DFT results

* ion-pair production in the gas phase (e + SnH(CF$_{3}$) → Sn(CF$_{3}$)⁺ + H⁻ + e): r2SCAN-D4//ωB97X-D3(BJ) (remark: not checked against measurements) thermodynamic threshold energy at 0 K 9.66 eV